- Zr2LaSi4 (Immm, #71): r2SCAN meta-GGA imaginary part of the interband dielectric function at 3 eV 12, imaginary part of the interband dielectric function at 5 eV 12
- GaPd4Mg3 (I4/mmm, #139): r2SCAN meta-GGA imaginary part of the interband dielectric function at 0.5 eV 60, imaginary part of the interband dielectric function at 0.75 eV 23, imaginary part of the interband dielectric function at 1 eV 11, imaginary part of the interband dielectric function at 1.25 eV 6.9, imaginary part of the interband dielectric function at 1.5 eV 5.3, imaginary part of the interband dielectric function at 2 eV 6.0
- Mg2Zn2Sn (Cmmm): r2SCAN meta-GGA imaginary part of the interband dielectric function at 0.5 eV 72, imaginary part of the interband dielectric function at 0.75 eV 37, imaginary part of the interband dielectric function at 1 eV 26, imaginary part of the interband dielectric function at 1.25 eV 20, imaginary part of the interband dielectric function at 1.5 eV 20, imaginary part of the interband dielectric function at 2 eV 27
- Ti2Zr2C3 (C2/m, #12): r2SCAN meta-GGA imaginary part of the interband dielectric function at 0.5 eV 28, imaginary part of the interband dielectric function at 0.75 eV 17, imaginary part of the interband dielectric function at 1 eV 19, imaginary part of the interband dielectric function at 1.25 eV 19, imaginary part of the interband dielectric function at 1.5 eV 16, imaginary part of the interband dielectric function at 2 eV 14
- PdCu3Al2 (C2/m): r2SCAN meta-GGA imaginary part of the interband dielectric function at 0.5 eV 90, imaginary part of the interband dielectric function at 0.75 eV 48, imaginary part of the interband dielectric function at 1 eV 25, imaginary part of the interband dielectric function at 1.25 eV 12, imaginary part of the interband dielectric function at 1.5 eV 9.3, imaginary part of the interband dielectric function at 2 eV 8.3
- Ga2PdZr (Cmcm, #63): r2SCAN meta-GGA imaginary part of the interband dielectric function at 0.5 eV 14, imaginary part of the interband dielectric function at 0.75 eV 17, imaginary part of the interband dielectric function at 1 eV 22, imaginary part of the interband dielectric function at 1.25 eV 33, imaginary part of the interband dielectric function at 1.5 eV 29, imaginary part of the interband dielectric function at 2 eV 20
- Ba2Pd6PtP (C2/m): r2SCAN meta-GGA imaginary part of the interband dielectric function at 3 eV 11, imaginary part of the interband dielectric function at 5 eV 5.0
- Y3Zr3Rh9Si2 (P-62m): r2SCAN meta-GGA imaginary part of the interband dielectric function at 0.5 eV 64, imaginary part of the interband dielectric function at 0.75 eV 41, imaginary part of the interband dielectric function at 1 eV 31, imaginary part of the interband dielectric function at 1.25 eV 27, imaginary part of the interband dielectric function at 1.5 eV 26, imaginary part of the interband dielectric function at 2 eV 18